Calculated properties

InP–AlP alloy (15% AlP) doped with Be to 10^18.3 cm⁻³, grown at 720 °C, anion share 0.75 and a hydrogen partial pressure of 10^−1 bar, with a post-growth anneal at 550 °C by VASP (PBEsol) => log10 hole carrier concentration (cm-3) 18.19, acceptor level EA 0.0403 eV, base-10 logarithm of the compensating charge per cubic centimeter 14.52, thermodynamic supersaturation 0.161 eV
SnSe, doped with 10^15.4 cm⁻³ Na, grown at 450 °C with anion share 0.2 by VASP (PBEsol with hybrid band edges) (remark: in holes, at the solubility limit) => common logarithm of the doping limit per cubic centimetre 19.48
Li2CuI3 in No. 44, H_i center by the study of a defect (r2SCAN+rVV10, against HSE06's band edges) => E_f(defect) at EF = (EV + EC)/2 for the most favorable chemical potentials 1.23 eV
NaCuSe in No. 129 by DFT (PBE) => D_calc 4.74 g/cm³, energy above the lowest-energy combination of other phases 43 meV per atom, atomization energy per atom 3.00 eV/atom, density of states at the Fermi level 0.00 per eV per atom
SiC: 4H-SiC with 3 C, 1 P and 1 H added, and 1 Si removed, in charge state +1, structure 0d585f by our DFT code (PBEsol) => E − E_start -0.77 eV
HfSeS in No. 216, (311)-oriented surface by r2SCAN+rVV10 => surface formation energy 0.86 J/m²
NbO2Br in No. 62 by G0W0 from r2SCAN => quasi-particle gap from single-shot GW 3.45 eV
GaSb grown in a hydrogen ambient (10^−1 bar, 700 °C, anion share 1) with Be at a doping level of 10^19.8 cm⁻³ and given a post-growth anneal at 400 °C by HSE (33% exact exchange) with PBEsol spin-orbit shift => acceptor level EA 0.0107 eV